Simulation summary

| crystal | space group | theory | result |
|---|---|---|---|
| Zn$_{3}$Ga$_{3}$Al | R$\bar{3}$ | r2SCAN | quadrupole coupling size (Ga) 4.38 MHz; highest NQR line (Ga) 2.43 MHz; field gradient Vzz (Al) 0.01 ×10²¹ V/m² |
| Hf2ZrAgN | P4/mmm | r2SCAN | quadrupole coupling size (N) 0.047 MHz; highest NQR line (N) 0.035 MHz |